Crystal; Symmetry; Case; Theory; Remark; Result
Mn₄Se₃S; P4̄3m; -; DFT (LDA); not the ground state; "D(E) averaged from about 0.2 eV below to about 0.2 eV above EF 0.690 states/eV per atom; near-EF spin polarization -33.07 %; largest atomic spin magnetic moment 3.970 μ_B"
Ti₂Mo₂AgCu₃; P4mm; -; SG4; -; D(E) averaged from about 0.2 eV below to about 0.2 eV above EF 1.019 states/eV per atom
LaCuZnGe₂; I4̄m2; -; HSE12; -; D(E) averaged from about 0.2 eV below to about 0.2 eV above EF 0.253 states/eV per atom
Nb₃Cr₂Mo₄; P3̄m1; constrained to the Nb₃W₂Mo₄ lattice; DFT-r2SCAN; doubtful; D(E) averaged from about 0.2 eV below to about 0.2 eV above EF 0.656 states/eV per atom
VAu; P4/mmm; -1.5% uniaxial strain along [001]; DFT-PBEsol; -; "D(E) averaged from about 0.2 eV below to about 0.2 eV above EF 1.301 states/eV per atom; mean magnitude of the group velocity on the Fermi surface 3.372 10⁵ m/s; E_strain 1.431 meV per atom; σ_uniaxial (tensile > 0) -1.720 GPa"
MgPt4Zn3; I4/mmm; +2.4% biaxial strain in the (100) plane; SOGGA; -; "D(E) averaged from about 0.2 eV below to about 0.2 eV above EF 0.236 states/eV per atom; E_strain 10.89 meV per atom; mean in-plane stress σ∥ (positive = tensile) 4.817 GPa"
Hf4AuC2As; P-6m2; -; DFT-PBEsol; -; D(E) averaged from about 0.2 eV below to about 0.2 eV above EF 0.471 states/eV per atom
BaFeRhO₆; P312; at 3 gigapascals; DFT-PBEsol; doubtful; "D(E) averaged from about 0.2 eV below to about 0.2 eV above EF 0.241 states/eV per atom; near-EF spin polarization 42.01 %; largest atomic spin magnetic moment 1.740 μ_B"
V₄MnIr₅; P4/mmm; -; rMS-RPBEl; -; "D(E) averaged from about 0.2 eV below to about 0.2 eV above EF 1.015 states/eV per atom; near-EF spin polarization 8.50 %; largest atomic spin magnetic moment 2.768 μ_B"
Zn₂Pd₆B; Fm3̄m; -; DFT (LDA); -; D(E) averaged from about 0.2 eV below to about 0.2 eV above EF 0.465 states/eV per atom
Sr₂CoPd₃Ga₄; P4̄m2; -; DFT-r2SCAN; -; "D(E) averaged from about 0.2 eV below to about 0.2 eV above EF 0.481 states/eV per atom; near-EF spin polarization 3.96 %; largest atomic spin magnetic moment 1.638 μ_B"
NbO₂; I4₁/amd; (001) in-plane biaxial strain of +3%, no out-of-plane cell relaxation; DFT-PBEsol; -; "D(E) averaged from about 0.2 eV below to about 0.2 eV above EF 0.327 states/eV per atom; E_strain 42.53 meV per atom; mean in-plane stress σ∥ (positive = tensile) 17.89 GPa"
YTi4Mn5; P4/mmm; -; DFT-PBEsol; -; "D(E) averaged from about 0.2 eV below to about 0.2 eV above EF 1.067 states/eV per atom; near-EF spin polarization -55.06 %; largest atomic spin magnetic moment 1.582 μ_B"
Rb₂Sc₂Sb₂S; I4/mmm; constrained to the Rb₂Sc₂Bi₂S lattice; DFT-HSE06; -; D(E) averaged from about 0.2 eV below to about 0.2 eV above EF 0.131 states/eV per atom
Ir5Si3; Cmmm; -; optB88-vdW; -; D(E) averaged from about 0.2 eV below to about 0.2 eV above EF 0.282 states/eV per atom
Ti₅Ga; Cmmm; constrained to the Ti₅Sn lattice; SOGGA11; -; D(E) averaged from about 0.2 eV below to about 0.2 eV above EF 1.527 states/eV per atom
CuNi; Pmma; -; DFT (LDA); -; D(E) averaged from about 0.2 eV below to about 0.2 eV above EF 1.298 states/eV per atom
Ir7Al3; C2/m; +2% biaxial strain in the (010) plane; DFT-r2SCAN; -; "D(E) averaged from about 0.2 eV below to about 0.2 eV above EF 0.567 states/eV per atom; E_strain 13.97 meV per atom"
TaNiB; Cmcm; at 8 gigapascals; r2SCAN+rVV10; -; D(E) averaged from about 0.2 eV below to about 0.2 eV above EF 0.313 states/eV per atom
YVNi4; F-43m; -; DFT-PBEsol; not the ground state; "D(E) averaged from about 0.2 eV below to about 0.2 eV above EF 1.458 states/eV per atom; near-EF spin polarization 53.40 %; largest atomic spin magnetic moment 1.949 μ_B"
Ca₃BiO₆; R3̄; -; SCAN; -; D(E) averaged from about 0.2 eV below to about 0.2 eV above EF 1.260 states/eV per atom
YCuZnAl₂; I4mm; -; DFT-r2SCAN; -; D(E) averaged from about 0.2 eV below to about 0.2 eV above EF 0.346 states/eV per atom
antiperovskite Sc₃InN; -; uniaxial strain ∥ [001]: +1.5%; AM05; -; D(E) averaged from about 0.2 eV below to about 0.2 eV above EF 0.494 states/eV per atom
Ta2Ir5Co; Amm2; -; MS1; -; D(E) averaged from about 0.2 eV below to about 0.2 eV above EF 0.414 states/eV per atom
FeCo7; Fmmm; -; DFT-PBEsol; -; "D(E) averaged from about 0.2 eV below to about 0.2 eV above EF 1.053 states/eV per atom; near-EF spin polarization -67.12 %; largest atomic spin magnetic moment 2.480 μ_B; ΔE (vs. Fm3̄m phase) 2.96 meV per atom"
Hg₅S₂Se₂Te; C2/m; -; DFT-PBEsol; -; D(E) averaged from about 0.2 eV below to about 0.2 eV above EF 0.391 states/eV per atom
Fe₉Ge; C2/m; spin-unpolarized; DFT-PBEsol; doubtful: the cells may differ in a second way, such as a distortion that only some of them made, so their differences needn't come from the stated change; "D(E) averaged from about 0.2 eV below to about 0.2 eV above EF 1.143 states/eV per atom; total energy with respect to the ferromagnetically initialised solution 154.7 meV per Fe atom"
Mo₂Nb₂CN; P3m1; -; DFT-PBEsol; -; D(E) averaged from about 0.2 eV below to about 0.2 eV above EF 0.508 states/eV per atom
InAl₃N₂As₂; Cmm2; -; BLYP; -; D(E) averaged from about 0.2 eV below to about 0.2 eV above EF 0.226 states/eV per atom
Mo₂IrCo₅; Amm2; -; mBEEF; -; "D(E) averaged from about 0.2 eV below to about 0.2 eV above EF 0.562 states/eV per atom; near-EF spin polarization 14.58 %; largest atomic spin magnetic moment 1.198 μ_B"
Nb₃Ru; Pm3̄n; uniaxial strain ∥ [111]: +1%; optB88-vdW; -; D(E) averaged from about 0.2 eV below to about 0.2 eV above EF 0.760 states/eV per atom
ScPt₆Bi; P4/mmm; -; DFT-PBEsol; -; D(E) averaged from about 0.2 eV below to about 0.2 eV above EF 0.457 states/eV per atom